## Zr₇W₂Ge₂C₈ in P6₃/mmc, #194
DFT-r2SCAN results
volume: 14 Å3/atom

## BeTe in F-43m
DFT-HSE06 results
calculated Eg^dir: 4.47 eV
calculated fundamental gap including spin–orbit effects: 2.35 eV
mass density: 5.07 g cm⁻³
E_hull (compound itself excluded from the hull): -500 meV atom⁻¹
lab value: smallest direct gap 4.1 eV (zinc blende, 300 K, optical reflection), band gap 2.8 eV, density 5.09 g/cm³

## ordered W₀.₅Mo₀.₅(010) surface in Cmmm, #65
DFT-r2SCAN results
surface energy: 3.3 J/m2

## CoSb₂ (cobalt diantimonide) in P2₁/c, #14, (102) slab
DFT-r2SCAN results
workfunction: 4.6 eV

## Ni20As17Te8 in P-3m1
DFT-r2SCAN results
bulk modulus B: 71 GPa

## Au₂NiGe in P2₁, #4, no spin
DFT-r2SCAN results
mass density: 13.80 g cm⁻³
cohesive energy per atom: 3.92 eV atom⁻¹
density of states at the Fermi level: 0.292 per eV per atom

## Nb4SeS in P4mm
r²SCAN+rVV10 results
mass density: 7.40 g cm⁻³
E_hull (compound itself excluded from the hull): 28 meV atom⁻¹
cohesive energy per atom: 6.18 eV atom⁻¹
density of states at the Fermi level: 0.54 per eV per atom

## Sc₂CoAs in Pmmn, #59
DFT-r2SCAN results
bulk modulus B: 84 GPa

## ordered InAs₀.₇₅P₀.₂₅ in Pmm2, #25
G0W0@r²SCAN results
calculated G0W0 band gap: 0.57 eV

## SbP8 in C2/m
r²SCAN+rVV10 results
crystal elongation from the Wulff construction: 1.08
equilibrium morphology flatness: 3.33
surface area fraction of the dominant form on the equilibrium crystal shape: 60 %
mean surface energy of the equilibrium morphology: 0.41 J/m2
formation energy of a 5 nm nanoparticle: 0.113 eV atom⁻¹
ECS sphericity: 0.71

## Y₃TaS₇ in P6₃mc, #186
DFT-r2SCAN results
mass density: 4.51 g cm⁻³
cohesive energy per atom: 5.63 eV atom⁻¹

## Ge₃Se₅(0001) surface in P3̄m1, #164
DFT-r2SCAN results
surface energy: 0.1 J/m2